Computed values

r²SCAN, from the Fermi surface predicts that CuBeTe2 (copper beryllium telluride) (R3m) has a mean intraband plasma frequency of 3.63 eV. r²SCAN, from the Fermi surface predicts that Na3C2As (R-3m) has a mean intraband plasma frequency of 1.62 eV.